{"compound": "Pt₅S₄Se₅Te", "space_group": "P3m1, trigonal", "system": "neutral S on the Pt site (site 4 of 5), 45-atom cell, from the pure elements", "method": "HSE06+D3(BJ)", "remark": "doubtful: it includes the strain energy of another functional's geometry", "ΔEf [eV]": 2.55}
{"compound": "Ca₂Cu₂PAs", "space_group": "P6̄m2, hexagonal", "system": "neutral P vacancy, 24-atom cell, from the pure elements", "method": "PET-MAD-S 1.6 (machine-learned potential)", "ΔEf [eV]": 4.08}
{"compound": "TiS3", "system": "neutral S-on-Ti antisite in a sheet, 32-atom cell, Ti-rich", "method": "WC", "remark": "doubtful: it includes the strain energy of another functional's geometry", "ΔEf [eV]": 7.74}
{"compound": "double perovskite Bi₂MnNiO₆", "space_group": "P2₁/c, monoclinic", "system": "neutral Ni vacancy, 40-atom cell, from the pure elements", "method": "DFT (PBEsol)", "ΔEf [eV]": 1.19}
{"compound": "Au₆AgIn₂Sb", "space_group": "Cm, monoclinic", "system": "neutral In vacancy (10-fold site), 30-atom cell, from the pure elements", "method": "AM05", "remark": "doubtful: it includes the strain energy of another functional's geometry", "ΔEf [eV]": 1.70}
{"compound": "Ba₂AuIn₃Al₄", "space_group": "P4̄m2, tetragonal", "system": "neutral N interstitial, 30-atom cell, from the pure elements", "method": "PET-MAD-S 1.6 (machine-learned potential)", "ΔEf [eV]": -0.61}
{"compound": "Mg₂CuTeO₆", "space_group": "P1, triclinic", "system": "neutral Mg vacancy (6-fold site), 30-atom cell, from the pure elements", "method": "DFT (PBEsol)", "remark": "doubtful", "ΔEf [eV]": 7.53}
{"compound": "ZrNb₄VN₆", "space_group": "R3, rhombohedral", "system": "neutral Nb on the Zr site, 48-atom cell, from the pure elements", "method": "PET-MAD-S 1.6 (machine-learned potential)", "ΔEf [eV]": 1.23}
{"compound": "Ta3Ru4Cu", "space_group": "Pmmm", "system": "neutral Ru vacancy (next to 6 Ru and 8 Ta), 32-atom cell, from the pure elements", "method": "DFT (r2SCAN)", "ΔEf [eV]": 2.05}
{"compound": "Cs₄O₅At", "space_group": "I4, tetragonal", "system": "neutral Cs vacancy, 30-atom cell, from the pure elements", "method": "DFT (r2SCAN)", "ΔEf [eV]": 2.81}
{"compound": "Ga7AlTeSe7", "space_group": "P3m1", "system": "neutral Se vacancy (site 6 of 7), 48-atom cell, from the pure elements", "method": "r²SCAN+D4", "ΔEf [eV]": 3.35}
{"compound": "silicon", "space_group": "P222₁, orthorhombic", "system": "neutral lattice vacancy (site 5 of 7), 72-atom cell, from the pure elements", "method": "Tersoff (force field)", "ΔEf [eV]": 4.17}
{"compound": "Ba₂TiRuO₆", "space_group": "I4/mmm, tetragonal", "system": "neutral Ba vacancy, 30-atom cell, from the pure elements", "method": "DFT (PBEsol)", "remark": "doubtful", "ΔEf [eV]": 6.64}
{"compound": "Cu₄Ga₃AlSe₈", "space_group": "P1, triclinic", "system": "neutral Se vacancy (site 4 of 8), 32-atom cell, from the pure elements", "method": "PET-OMat-S (machine-learned potential)", "ΔEf [eV]": 2.71}
{"compound": "YAuSi", "space_group": "P6₃mc, hexagonal", "system": "neutral Y vacancy, 24-atom cell, from the pure elements", "method": "MS0", "ΔEf [eV]": 4.37}
{"compound": "In₃Ga₅P₅As₃", "space_group": "Pmm2, orthorhombic", "system": "neutral In vacancy (next to 2 As and 2 P), 32-atom cell, from the pure elements", "method": "hybrid DFT (HSE06)", "remark": "doubtful: it includes the strain energy of another functional's geometry", "ΔEf [eV]": 2.70}
{"compound": "sulphur", "space_group": "P2₁2₁2₁, orthorhombic", "system": "neutral lattice vacancy (site 2 of 4), 32-atom cell, from the pure elements", "method": "DFT-LDA", "remark": "doubtful: it includes the strain energy of another functional's geometry", "ΔEf [eV]": 0.44}
{"compound": "PdAg₃", "space_group": "P6₃/mmc, hexagonal", "system": "neutral Pd on the Ag site, 24-atom cell, Pd-rich", "method": "DFT-LDA", "remark": "doubtful: it includes the strain energy of another functional's geometry", "ΔEf [eV]": 0.21}
{"compound": "Ti₂Ir₂In", "space_group": "P4/mbm, tetragonal", "system": "neutral In on the Ir site, 40-atom cell, from the pure elements", "method": "BLYP", "remark": "doubtful: it includes the strain energy of another functional's geometry", "ΔEf [eV]": 2.48}
{"compound": "In₄GaP₂Sb₃", "space_group": "P1, triclinic", "system": "neutral In vacancy (site 2 of 4), 30-atom cell, from the pure elements", "method": "DFT-LDA", "remark": "doubtful: it includes the strain energy of another functional's geometry", "ΔEf [eV]": 3.36}
{"compound": "Ga3Al2P2As3", "space_group": "Cm", "system": "neutral Al-on-As antisite (next to 3 Al and 1 Ga), 30-atom cell, from the pure elements", "method": "r²SCAN+D4", "ΔEf [eV]": 4.01}
{"compound": "In₂Al₃P₄Sb", "space_group": "Cm, monoclinic", "system": "neutral P interstitial, 30-atom cell, from the pure elements", "method": "PET-OMat-S (machine-learned potential)", "ΔEf [eV]": 2.22}
{"compound": "KZnSb", "space_group": "P-6m2", "system": "neutral K vacancy, 24-atom cell, from the pure elements", "method": "WC", "remark": "doubtful: it includes the strain energy of another functional's geometry", "ΔEf [eV]": 2.02}
{"compound": "Mg₂AgGeTe₄", "space_group": "I4̄2m, tetragonal", "system": "neutral Ge vacancy, 32-atom cell, from the pure elements", "method": "OFR2", "remark": "doubtful: it includes the strain energy of another functional's geometry", "ΔEf [eV]": 0.47}